Calculated properties

Within PBE, ordered Hf0.5Zr0.5NbO4 (space group #6) (+0.75% uniaxial strain along [001]) (remark: doubtful) is found to have a density of states within about 0.4 eV of the Fermi level of 0.422 states/eV per atom. TiTaWVC2 (space group #6) was studied in r2SCAN, where its density of states within about 0.4 eV of the Fermi level equals 0.396 states/eV per atom. CaMg14Nb (space group #187) was studied in WC, where its density of states within about 0.4 eV of the Fermi level equals 0.607 states/eV per atom. Within optB88-vdW, Sr2ZrRuO6 (space group #127) (+2% uniaxial strain along [110], other dimensions held) is found to have a density of states within about 0.4 eV of the Fermi level of 0.445 states/eV per atom, an energy relative to the unstrained cell of 3.989 meV/atom and a uniaxial stress, positive in tension of 4.802 GPa.